First-principles data

formula & symmetry & functional & net magnetization [μB/atom] \\
\hline
TlAsSe2 & Cm & DFT (r2SCAN) & 0.00 \\
Be4MoC3 & R-3m, rhombohedral & DFT (r2SCAN) & 0.00 \\
PtBr2F2 & Cmmm, orthorhombic & r²SCAN+rVV10 & 0.00 \\
InSnSeCl & Cmcm & vdW-DF3-opt2 & 0.00 \\
GaLaTeO6 & P312, trigonal & hybrid DFT (HSE06) & 0.00 \\
2H-tantalum disulfide & - & optB86b-vdW & 0.00 \\
Nb3ZrC4 & P-3m1, trigonal & DFT (r2SCAN) & 0.00 \\
GaTc2Ti & Fm-3m, cubic & DFT (LDA) & 0.00 \\
HfTi2Sb & Cmcm & DFT (r2SCAN) & 0.00 \\
Rb3TeF & Pm-3m, cubic & DFT (r2SCAN) & 0.00 \\
lithium molybdenum selenide (LiMo3Se3) & P6_3/m, hexagonal & DFT (r2SCAN) & 0.00 \\
BaSiB2O6 & R-3, rhombohedral & hybrid DFT (HSE06) & 0.00 \\
Ti4Tc & Cmcm & DFT (r2SCAN) & 0.00 \\
CdSrGe2O6 & C2/m, monoclinic & DFT (r2SCAN) & 0.00 \\
LaBr3(ClO2)2 & P2/m & r²SCAN+rVV10 & 0.00 \\
half-Heusler PtMgSb & - & DFT (r2SCAN) & 0.00 \\
InTe & P-3m1 & r²SCAN+rVV10 & 0.00 \\
tungsten dioxydibromide (WO2Br2) & Fmm2, orthorhombic & r²SCAN+D4 & 0.00 \\
aluminum antimonate (AlSbO4) & I4_1md, tetragonal & hybrid DFT (HSE06) & 0.00 \\
InMg2YTe4 & R3m, rhombohedral & r²SCAN+rVV10 & 0.00 \\
Ba4BiAsO & I4mm & r²SCAN+rVV10 & 0.00 \\
CdPt2CaH & P4/mmm, tetragonal & DFT-PBE & 0.00 \\
SbOBr & Pnma & r²SCAN+D3 & 0.00 \\
Cd3MgLi2 & Cmmm, orthorhombic & DFT (r2SCAN) & 0.00 \\